formula, space group, functional, remark, formation energy [eV/atom]
In2SnS5, P1, HSE06, -, -0.47
Al3S4, C2/m, MACE-MPA-0 (machine-learned potential), -, -0.90
CdZrF6, P-31c, PBEsol, -, -3.15
Li4NI, P4/nmm, LDA, -, -0.66
Ni3Pt4Cu, P4/mmm, r2SCAN, -, -0.14
NbMo2C2, R-3m, SevenNet-l3i5 (machine-learned potential), -, -0.32
Mg2TiSiN4, Pmc2_1, vdW-DF-cx, doubtful: it includes the strain energy of another functional's geometry, -1.47
CO2, Fm-3m, rev-vdW-DF2, -, 2.06
YPd2Pb2, I4/mmm, r2SCAN, -, -0.39
Mg2ScN, R-3m, BEEF-vdW, -, -0.30
Mn4CoCu7Al4, P-43m, r2SCAN, doubtful: it includes the strain energy of another functional's geometry, -0.25
Mg5PdIn, P4/mmm, MACE-MPA-0 (machine-learned potential), -, -0.27
ScV2Ga4, I4/mmm, MACE-MPA-0 (machine-learned potential), -, -0.41
Zr3Ni4Ge4, Immm, PBEsol, -, -0.80
Ba3Ag3AlCd2Ge6, F222, r2SCAN, -, -0.41
Nb3MnFe2, P4/mmm, AM05, doubtful: it includes the strain energy of another functional's geometry, -0.10